According to DFT-r2SCAN, NiCo5S8 in F-43m (at 600 K) has a median free path (heat carriers) of 38 nm, a median speed (heat carriers) of 3.2 km/s and a median lifetime (heat carriers) of 10 ps.
At the r2SCAN+U level, MoO₂Te in P-1 (at T = 600 K) shows a median free path (heat carriers) of 6.1 nm, a median speed (heat carriers) of 2.6 km/s and a median lifetime (heat carriers) of 2.5 ps.
According to DFT-r2SCAN, BaVTeO₆ in P-31c (at T = 600 K) has a median free path (heat carriers) of 7.9 nm, a median speed (heat carriers) of 2.6 km/s and a median lifetime (heat carriers) of 3.5 ps.
According to DFT-r2SCAN, Ni₇PtSi₈ in P-1 (at T = 300 K) has a median free path (heat carriers) of 59 nm, a median speed (heat carriers) of 3.6 km/s and a median lifetime (heat carriers) of 15 ps.
At the r2SCAN+U level, CaMnP₂O₇ (calcium manganese pyrophosphate) in P-1 (at T = 600 K) shows a median free path (heat carriers) of 2.4 nm, a median speed (heat carriers) of 2.8 km/s and a median lifetime (heat carriers) of 0.93 ps.
At the DFT-r2SCAN level, CaGa2O4 in Pna21 (at 600 K) shows a median free path (heat carriers) of 9.3 nm, a median speed (heat carriers) of 2.5 km/s and a median lifetime (heat carriers) of 3.0 ps.
At the DFT-r2SCAN level, BaGa4O7 in Pmn21 (at 600 K) shows a median free path (heat carriers) of 1.4 nm, a median speed (heat carriers) of 1.8 km/s and a median lifetime (heat carriers) of 1.0 ps.
At the DFT-r2SCAN level, ordered Ga₁.₇₅Al₀.₂₅O₃ in P-1 (at T = 300 K) shows a median free path (heat carriers) of 110 nm, a median speed (heat carriers) of 3.8 km/s and a median lifetime (heat carriers) of 22 ps.
At the DFT-r2SCAN level, wolframite-type scandium niobate (at T = 300 K) shows a median free path (heat carriers) of 23 nm, a median speed (heat carriers) of 3.5 km/s and a median lifetime (heat carriers) of 5.9 ps.
At the DFT-r2SCAN level, Sr₂CdZnO₂S₂ in P3m1 (at T = 300 K) shows a median free path (heat carriers) of 24 nm, a median speed (heat carriers) of 2.2 km/s and a median lifetime (heat carriers) of 11 ps.
At the r2SCAN+rVV10 level, MgPSe₂S in C2/m (at T = 300 K) shows a median free path (heat carriers) of 68 nm, a median speed (heat carriers) of 2.8 km/s and a median lifetime (heat carriers) of 21 ps.
At the DFT-r2SCAN level, RbCr3S3 in P63/m (at 600 K) shows a median free path (heat carriers) of 5.5 nm, a median speed (heat carriers) of 2.0 km/s and a median lifetime (heat carriers) of 1.8 ps.
At the r2SCAN+U level, Co2Pd2O7 in Fd-3m (at 600 K) shows a median free path (heat carriers) of 12 nm, a median speed (heat carriers) of 3.7 km/s and a median lifetime (heat carriers) of 2.9 ps.
According to DFT-r2SCAN, HfZr2Ni4Sb4 in I-42m (at 600 K) has a median free path (heat carriers) of 32 nm, a median speed (heat carriers) of 2.7 km/s and a median lifetime (heat carriers) of 11 ps.
According to r2SCAN+rVV10, CdGaSbTe in R3m (at T = 600 K) has a median free path (heat carriers) of 21 nm, a median speed (heat carriers) of 1.8 km/s and a median lifetime (heat carriers) of 12 ps.
At the DFT-r2SCAN level, Sr₃ZnPdO₆ in R-3c (at T = 300 K) shows a median free path (heat carriers) of 13 nm, a median speed (heat carriers) of 3.0 km/s and a median lifetime (heat carriers) of 3.8 ps.